Compound  Symmetry  System  Functional  Remark  Theoretical largest gap near EF [eV]  Theoretical electronic gap between occupied and empty levels [eV]
Bi2TiO5  Cmc2_1  S_O defect (1-fold site), 1 in 20  r²SCAN  doubtful: the cell isn't fully relaxed  3.008  3.008